DFT results

We ran GGA-PBE on Ti2B2N [R-3m] and found that its volumetric mass density is 4.86 g cm⁻³, its decomposition energy ΔEd (compound minus competing phases) is 13 meV per atom, its cohesive energy Ec is 6.98 eV/atom and its DOS at the Fermi level is 0.21 per eV per atom.